DFT results

When cubic Cr$_{3}$PdN (Pm-3m) is calculated with OFR2, the ρ is 7.93 g/cm³ and the DOS at E$_{F}$ is 0.62 per eV per atom.
When In2GeAs (P-4m2) is calculated with r2SCAN, from the Fermi surface, the mean free-carrier plasma frequency ω$_{pl}$ is 3.85 eV.